Computed values

When a two-dimensional structure of monoclinic Sn2SSe3 [P21/m, monoclinic] (1-layer) is calculated with r2SCAN (remark: doubtful), the E_vac − E_VBM is 6.47 eV.

We ran HSE06@PBE on Ge2Si [C2/m] and found that its calculated minimum direct energy gap is 1.658 eV.

When SrZrAl2Ge2 [Imm2] is calculated with PBE, the V/N is 21.4 Å^3/atom.

We ran PET-MAD-S 1.6 (machine-learned potential) on Sc3In2N5 [C2/m] and found that its E_form is -1.30 eV per atom.

In the lab, ZrO2 (monoclinic, P21/c) shows a mean surface energy of 2.9 J/m² (surface enthalpy, hydrated surface, averaged over facets, calorimetry on nanoparticles). We ran MACE-MPA-0 (machine-learned potential) on the (010) facet of orthorhombic ZrO2 (zirconia) [Pnma, orthorhombic] (film 8.0 angstroms in thickness) and found that its surface energy per unit area is 0.61 J/m2.

We ran LDA on the (11-20) surface of wurtzite ZnO [P63mc] (9.9 Å film) (remark: doubtful: it includes the strain energy of another functional's geometry) and found that its surface energy per unit area is 1.13 J/m2.

When the (110) facet of tetragonal VAu4 [I4/m, tetragonal] (film 4.6 angstroms in thickness) is calculated with rSCAN, the work function is 5.00 eV.

We ran optB88-vdW on Sn substituting for Si (site 2 of 2) in TaTi3Si4 [Pmmm] (25% Sn) and found that its density of states within about 0.4 eV of the Fermi energy is 0.610 states/eV per atom.